Simulation summary

r2SCAN+D3(BJ) predicts that CH$_8$N$_4$O$_4$S [P-1] (external pressure of 1.5 GPa) has a unit-cell parameter a of 5.840 Å, a b-axis length of 7.285 Å, a c-axis lattice parameter of 7.454 Å, a mass per unit volume of 1.999 g/cc, a mean nearest-neighbor separation of 1.171 Å and a shortest H–neighbor distance in the first coordination shell of 1.012 Å. GGA-PBEsol predicts that Co$_2$MoPt [I4/mmm] has a unit-cell parameter a of 4.237 Å, a c-axis lattice parameter of 5.612 Å, a mass per unit volume of 13.48 g/cc, a mean nearest-neighbor separation of 2.541 Å, a shortest Mo–neighbor distance in the first coordination shell of 2.541 Å and a largest Mo–ligand distance in the first coordination shell of 2.996 Å. HSE06 predicts that BaSbO3 [C2/m] has a unit-cell parameter a of 10.36 Å, a b-axis length of 5.978 Å, a c-axis lattice parameter of 6.002 Å, a mass per unit volume of 6.728 g/cc, a mean nearest-neighbor separation of 2.185 Å and a conventional unit cell angle β of 125.3 deg. r2SCAN+rVV10 predicts that HfPt$_2$S$_8$Sn [P2/m] ((001) in-plane biaxial strain of -1%) has a unit-cell parameter a of 6.175 Å, a b-axis length of 3.551 Å, a c-axis lattice parameter of 11.34 Å, a mass per unit volume of 6.304 g/cc, a mean nearest-neighbor separation of 2.459 Å and a shortest Hf–neighbor distance in the first coordination shell of 2.523 Å. r²SCAN predicts that CoGaGeSc$_2$ [C2/m] (uniaxial strain ∥ [100]: -1.5%) has a unit-cell parameter a of 9.661 Å, a b-axis length of 4.014 Å, a c-axis lattice parameter of 9.706 Å, a mass per unit volume of 5.706 g/cc, a mean nearest-neighbor separation of 2.522 Å and a shortest Co–neighbor distance in the first coordination shell of 2.346 Å. r²SCAN predicts that PdV$_5$ [C2/m] has a unit-cell parameter a of 9.424 Å, a b-axis length of 3.042 Å, a c-axis lattice parameter of 5.936 Å, a mass per unit volume of 7.438 g/cc, a mean nearest-neighbor separation of 2.555 Å and a conventional unit cell angle β of 108.7 deg. r²SCAN predicts that Pt$_5$SbSc [P4/mmm] (external pressure of 3 GPa) has a unit-cell parameter a of 4.001 Å, a c-axis lattice parameter of 7.450 Å, a mass per unit volume of 15.90 g/cc, a mean nearest-neighbor separation of 2.707 Å, a shortest Sc–neighbor distance in the first coordination shell of 2.796 Å and a largest Sc–ligand distance in the first coordination shell of 2.829 Å. r²SCAN predicts that Ta4W5 [P-3m1] has a unit-cell parameter a of 4.551 Å, a c-axis lattice parameter of 8.366 Å, a mass per unit volume of 18.18 g/cc and a mean nearest-neighbor separation of 2.739 Å.